When Y- and P-codoped o-HfO<sub>2</sub> (Pca2₁), Y at 6.25% and P at 6.25% of the cation sublattice (cell and ions relaxed to zero stress, single Hf<sub>28</sub>Y<sub>2</sub>P<sub>2</sub>O<sub>64</sub> SQS cell, single-domain state, 1 along the long axis, 3 along P measured from the fluorite phase) is calculated with DFT (LDA) (remark: not checked against measurements), the second-order elastic constant C44 is 61 GPa, the second-order elastic constant C55 is 42 GPa and the second-order elastic constant C66 is 85 GPa.

We ran DFT-r2SCAN on Al- and Mo-codoped o-HfO<sub>2</sub> (Pca2₁), Al at 12.5% and Mo at 6.25% of the cation sublattice (cell and ions relaxed to zero stress, single Hf<sub>26</sub>Al<sub>4</sub>Mo<sub>2</sub>O<sub>64</sub> SQS cell, single-domain state, 1 along the long axis, 3 along P measured from the fluorite phase) (remark: not checked against measurements) and found that its second-order elastic constant C44 is 73 GPa, its second-order elastic constant C55 is 32 GPa and its second-order elastic constant C66 is 83 GPa.

We ran DFT-PBEsol on polar orthorhombic Hf<sub>0.25</sub>Zr<sub>0.75</sub>O<sub>2</sub> (space group 29) with cation-site Gd at 6.25% and compensating O vacancies on 1.56% of the O sublattice (cell and ions relaxed to zero stress, single Zr<sub>23</sub>Hf<sub>7</sub>Gd<sub>2</sub>O<sub>63</sub> SQS cell, single-domain state, 1 along the long axis, 3 along P measured from the fluorite phase) (remark: not checked against measurements) and found that its second-order elastic constant C44 is 78 GPa, its second-order elastic constant C55 is 74 GPa and its second-order elastic constant C66 is 108 GPa.

We ran r²SCAN+rVV10 on non-centrosymmetric orthorhombic Pca21 HfO<sub>2</sub> with Se on 3.12% of the anion positions (no applied stress, Hf<sub>32</sub>O<sub>62</sub>Se<sub>2</sub> model cell, single-domain crystal, axis convention: 1 the longest axis, 3 parallel to P on the fluorite-referenced branch) (remark: not checked against measurements) and found that its second-order elastic constant C44 is 65 GPa, its second-order elastic constant C55 is 93 GPa and its second-order elastic constant C66 is 135 GPa.